Calculated properties

In$_{2}$NP (P3m1), (11$\bar{2}$0)-oriented surface, film thickness 5.8 Å; r²SCAN; surface formation energy 0.67 J/m2
MgInAlO$_{4}$ (R3m), (11$\bar{2}$0)-oriented surface, film thickness 8.3 Å; SevenNet-l3i5 (machine-learned potential); surface formation energy 1.14 J/m2
In3GaN4 (Cm), (010) surface, 3.5 Å film; PBE; surface formation energy 0.99 J/m2
InAl$_{2}$Sb$_{3}$ (Imm2), (100)-oriented surface, film thickness 6.7 Å; PBEsol+D3(BJ) (remark: doubtful: it includes the strain energy of another functional's geometry); surface formation energy 0.84 J/m2
wurtzite AlAs (P6$_{3}$mc), (10$\bar{1}$0)-oriented surface, film thickness 6.9 Å; r2SCAN+D4 (remark: doubtful: it includes the strain energy of another functional's geometry); surface formation energy 0.85 J/m2
Ti2GeSi3 (P2/c), (010) surface, 8.3 Å film; PBE (remark: doubtful: it includes the strain energy of another functional's geometry); surface formation energy 1.39 J/m2
SiSe2 (I-42d), (110) surface, 10.6 Å film; WC (remark: doubtful: it includes the strain energy of another functional's geometry); surface formation energy 0.57 J/m2
Cs$_{2}$S$_{3}$ (Cmc2$_{1}$), (100)-oriented surface, film thickness 15.1 Å; LDA (remark: doubtful: it includes the strain energy of another functional's geometry); surface formation energy 0.30 J/m2